DD-r²SCAN predicts that Re on Hf's site in monoclinic HfO2 (space group P21/c) (net spin 2 μB at charge -1 and 3 μB at charge -2) (remark: a lower electronic state was found; one charge is never the lowest (negative U); the spin is unsure; from an extrapolated curve; such values missed their lab check) has a relaxation energy (charge -2, from the geometry of charge -1) of 3.46 eV.